Simulation summary

BCl₃ on AlN(101̄0) with NH₂ on all top Al sites and H on all top N sites, one per site, intact molecule, surface coverage 1.08 nm^-2
functional: ωB97M-V//r2SCAN+rVV10
remark: not checked against measurements
adsorption energy (negative if bound): -1.84 eV